Calculations on a short-circuited capacitor of tetragonal P4mm PbZr0.5Ti0.5O3(001) with TiC(001) electrodes (16 cation planes thick, ending in (Zr,Ti)O2 below and PbO above, ordered alloy, rock-salt TiC strained to fit the film, abrupt single-domain model, polarized toward the top interface) with r²SCAN+rVV10 (remark: not checked against measurements) yield a mean out-of-plane polar shift between the cation and anion sublattices in the bulk of 0.42 Å.

Calculations on a short-circuited Pd(001)/PbZr0.5Ti0.5O3(001)/Pd(001) capacitor with a tetragonal P4mm film (17 cation planes, PbO-ended, ordered alloy, face-centred cubic Pd adopting the film's in-plane lattice, monodomain) with r²SCAN+rVV10 (remark: not checked against measurements) yield a mean out-of-plane polar shift between the cation and anion sublattices in the bulk of 0.42 Å.